First-principles data

Formula & Space group & System & Method & Result & experiment \\
\hline
Pd6SbTe2 & I4mm & - & DFT (r2SCAN) & mass density 9.76 g/cm³; signed distance to the hull of all other phases (positive above) 42 meV per atom; cohesive energy of the solid 3.89 eV per atom; electronic density of states at the Fermi level N(EF) 0.45 per eV per atom & - \\
MoO3·H2O & P21 & - & r²SCAN+D4 & mass density 3.79 g/cm³; signed distance to the hull of all other phases (positive above) -3 meV per atom & H2MoO4 (phase not stated): density 3.112 g/cm³ \\
Sn3SbP4 & Pm-3m & - & DFT (r2SCAN) & mass density 5.81 g/cm³; electronic density of states at the Fermi level N(EF) 0.294 per eV per atom & - \\
K2Pb7 & P-3m1 & - & DFT (r2SCAN) & mass density 8.07 g/cm³; signed distance to the hull of all other phases (positive above) 21 meV per atom; cohesive energy of the solid 2.56 eV per atom; electronic density of states at the Fermi level N(EF) 0.40 per eV per atom & - \\
IrBi2Se4Cl & C2/m & - & optB86b-vdW & mass density 8.36 g/cm³; signed distance to the hull of all other phases (positive above) 34 meV per atom & - \\
Ta2CN2 & P-4m2 & - & DFT (r2SCAN) & mass density 12.63 g/cm³; cohesive energy of the solid 7.23 eV per atom; electronic density of states at the Fermi level N(EF) 0.304 per eV per atom & - \\
alpha-BaHfP2O8 & - & - & DFT (r2SCAN) & mass density 4.69 g/cm³; signed distance to the hull of all other phases (positive above) -15 meV per atom; cohesive energy of the solid 6.26 eV per atom & - \\
H5O2F & P21 & - & DFT (r2SCAN) & mass density 1.36 g/cm³; signed distance to the hull of all other phases (positive above) 18 meV per atom; cohesive energy of the solid 3.49 eV per atom & - \\
V2AlCoO8 & C2/m & no spin & DFT (r2SCAN) & mass density 4.66 g/cm³; cohesive energy of the solid 5.73 eV per atom & - \\
AlLu & Pbcm & - & r²SCAN+rVV10 & mass density 7.78 g/cm³; signed distance to the hull of all other phases (positive above) -11 meV per atom; cohesive energy of the solid 4.62 eV per atom; electronic density of states at the Fermi level N(EF) 0.70 per eV per atom & - \\
HgCsCl3 & I4/mcm & - & r²SCAN+rVV10 & mass density 4.85 g/cm³; signed distance to the hull of all other phases (positive above) -8 meV per atom; cohesive energy of the solid 2.59 eV per atom & - \\
Ti4CuInC2 & P-6m2 & - & DFT (PBEsol) & mass density 5.99 g/cm³; electronic density of states at the Fermi level N(EF) 0.91 per eV per atom & - \\
ThPtSb & P4/nmm & - & DFT (PBE) & mass density 11.77 g/cm³; signed distance to the hull of all other phases (positive above) 337 meV per atom; cohesive energy of the solid 5.65 eV per atom; electronic density of states at the Fermi level N(EF) 0.63 per eV per atom & - \\
Na2Sb4O7 & C2/c & - & DFT (r2SCAN) & mass density 4.49 g/cm³; signed distance to the hull of all other phases (positive above) -11 meV per atom; cohesive energy of the solid 4.05 eV per atom & density 4.58 g/cm³ \\
CaPb4(PO4)3(OH) & P63 & - & DFT (r2SCAN) & mass density 6.36 g/cm³; signed distance to the hull of all other phases (positive above) 3 meV per atom; cohesive energy of the solid 5.04 eV per atom & - \\
AlK4Ge & P4/nmm & - & DFT (r2SCAN) & mass density 1.39 g/cm³; signed distance to the hull of all other phases (positive above) 33 meV per atom; electronic density of states at the Fermi level N(EF) 0.49 per eV per atom & - \\
CsSb2I5Cl2 & Fmm2 & - & r²SCAN+rVV10 & mass density 4.37 g/cm³; signed distance to the hull of all other phases (positive above) 86 meV per atom; cohesive energy of the solid 2.43 eV per atom & - \\
ordered ScHf1.5Ti3.5N6 & P4/mmm & - & DFT (r2SCAN) & mass density 7.53 g/cm³; signed distance to the hull of all other phases (positive above) 49 meV per atom; cohesive energy of the solid 6.84 eV per atom; electronic density of states at the Fermi level N(EF) 0.38 per eV per atom & - \\
molybdenum diboride & P63/mmc & - & DFT (r2SCAN) & mass density 6.83 g/cm³; cohesive energy of the solid 6.33 eV per atom; electronic density of states at the Fermi level N(EF) 0.164 per eV per atom & MoB2 (phase not stated): density 7.7 g/cm³, cohesive energy 446.1 kcal/mol (derived from formation enthalpy at 298 K) \\
Cu2NaAs2 & I4/mmm & - & r²SCAN+rVV10 & mass density 5.85 g/cm³; signed distance to the hull of all other phases (positive above) -28 meV per atom; cohesive energy of the solid 3.37 eV per atom; electronic density of states at the Fermi level N(EF) 0.23 per eV per atom & - \\
AlAgGeSe4 & I-4 & - & r²SCAN+rVV10 & mass density 4.88 g/cm³; signed distance to the hull of all other phases (positive above) 11 meV per atom; cohesive energy of the solid 3.64 eV per atom & - \\
RaGe2Br6 & R3 & - & r²SCAN+rVV10 & mass density 4.34 g/cm³; cohesive energy of the solid 3.21 eV per atom & - \\
dichlorine oxide & I41/amd & - & r²SCAN+rVV10 & mass density 2.29 g/cm³; signed distance to the hull of all other phases (positive above) 290 meV per atom; cohesive energy of the solid 1.69 eV per atom & - \\
ReKP2 & P63/mmc & - & r²SCAN+rVV10 & mass density 6.32 g/cm³; signed distance to the hull of all other phases (positive above) 68 meV per atom; cohesive energy of the solid 4.42 eV per atom & - \\